First-principles data

Within r²SCAN, NiCu4Zn4 (I4/mmm, #139) is found to have an imaginary part of the interband dielectric function at 3 eV of 9.8 and an imaginary part of the interband dielectric function at 5 eV of 6.3.
Nb2ZnIn (P4/mmm, #123) was studied in r²SCAN, where its imaginary part of the interband dielectric function at 3 eV equals 21 and its imaginary part of the interband dielectric function at 5 eV equals 10.
Ir5GaAl4 (P4/mmm) was studied in r²SCAN, where its imaginary part of the interband dielectric function at 3 eV equals 12 and its imaginary part of the interband dielectric function at 5 eV equals 8.0.
Within r²SCAN, La2ZnGa7 (P-4m2, #115) is found to have an imaginary part of the interband dielectric function at 0.5 eV of 54, an imaginary part of the interband dielectric function at 0.75 eV of 58, an imaginary part of the interband dielectric function at 1 eV of 46, an imaginary part of the interband dielectric function at 1.25 eV of 40, an imaginary part of the interband dielectric function at 1.5 eV of 39 and an imaginary part of the interband dielectric function at 2 eV of 27.
Pd8AuSb2 (C2/m, #12) was studied in r²SCAN, where its imaginary part of the interband dielectric function at 0.5 eV equals 106, its imaginary part of the interband dielectric function at 0.75 eV equals 50, its imaginary part of the interband dielectric function at 1 eV equals 35, its imaginary part of the interband dielectric function at 1.25 eV equals 28, its imaginary part of the interband dielectric function at 1.5 eV equals 21 and its imaginary part of the interband dielectric function at 2 eV equals 17.
V2WIr3 (P4/mmm, #123) was studied in r²SCAN, where its imaginary part of the interband dielectric function at 0.5 eV equals 29, its imaginary part of the interband dielectric function at 0.75 eV equals 18, its imaginary part of the interband dielectric function at 1 eV equals 19, its imaginary part of the interband dielectric function at 1.25 eV equals 25, its imaginary part of the interband dielectric function at 1.5 eV equals 27 and its imaginary part of the interband dielectric function at 2 eV equals 30.
La2Mg6Ge3 (P-62m) was studied in r²SCAN, where its imaginary part of the interband dielectric function at 0.5 eV equals 8.5, its imaginary part of the interband dielectric function at 0.75 eV equals 20, its imaginary part of the interband dielectric function at 1 eV equals 24, its imaginary part of the interband dielectric function at 1.25 eV equals 29, its imaginary part of the interband dielectric function at 1.5 eV equals 25 and its imaginary part of the interband dielectric function at 2 eV equals 35.
Y5MgAu4 (P4/mmm, #123) was studied in r²SCAN, where its imaginary part of the interband dielectric function at 3 eV equals 6.7 and its imaginary part of the interband dielectric function at 5 eV equals 6.2.
AgSeF6 (Fm-3m, #225) was studied in r²SCAN, where its imaginary part of the interband dielectric function at 3 eV equals 0.03 and its imaginary part of the interband dielectric function at 5 eV equals 0.25.
Within r²SCAN, Y2RuRh (Fm-3m, #225) is found to have an imaginary part of the interband dielectric function at 0.5 eV of 36, an imaginary part of the interband dielectric function at 0.75 eV of 43, an imaginary part of the interband dielectric function at 1 eV of 22, an imaginary part of the interband dielectric function at 1.25 eV of 17, an imaginary part of the interband dielectric function at 1.5 eV of 15 and an imaginary part of the interband dielectric function at 2 eV of 8.0.
Within r2SCAN+rVV10, Sr4NTe2 (I4/mmm, #139) is found to have an imaginary part of the interband dielectric function at 0.5 eV of 19, an imaginary part of the interband dielectric function at 0.75 eV of 11, an imaginary part of the interband dielectric function at 1 eV of 3.5, an imaginary part of the interband dielectric function at 1.25 eV of 1.8, an imaginary part of the interband dielectric function at 1.5 eV of 1.2 and an imaginary part of the interband dielectric function at 2 eV of 0.53.
Within r²SCAN, MgNbRu2 (P4/mmm, #123) is found to have an imaginary part of the interband dielectric function at 0.5 eV of 30, an imaginary part of the interband dielectric function at 0.75 eV of 20, an imaginary part of the interband dielectric function at 1 eV of 14, an imaginary part of the interband dielectric function at 1.25 eV of 13, an imaginary part of the interband dielectric function at 1.5 eV of 15 and an imaginary part of the interband dielectric function at 2 eV of 28.
Pd5Ag2Au5 (C2/m) was studied in r²SCAN, where its imaginary part of the interband dielectric function at 3 eV equals 11 and its imaginary part of the interband dielectric function at 5 eV equals 4.9.
ZrCu2Ga3 (Cmmm, #65) was studied in r²SCAN, where its imaginary part of the interband dielectric function at 3 eV equals 19 and its imaginary part of the interband dielectric function at 5 eV equals 10.
Within r²SCAN, Mg3PtSn (C2/m, #12) is found to have an imaginary part of the interband dielectric function at 3 eV of 13 and an imaginary part of the interband dielectric function at 5 eV of 4.3.
ScCu5 (P6/mmm) was studied in r²SCAN, where its imaginary part of the interband dielectric function at 3 eV equals 12 and its imaginary part of the interband dielectric function at 5 eV equals 5.5.